With r²SCAN+rVV10 with HSE06 band edges, we obtain for Fd-3m La2Hf2O7(110) on Fm-3m PbS(110) (remark: this method missed its lab check) an electron barrier from PbS into La2Hf2O7 of 3.49 eV.
Calculations on Pna21 BiInO3(010) on F-43m ZnTe(110) with r²SCAN+rVV10 with HSE06 band edges (remark: this method missed its lab check) yield an electron barrier from ZnTe into BiInO3 of -0.02 eV.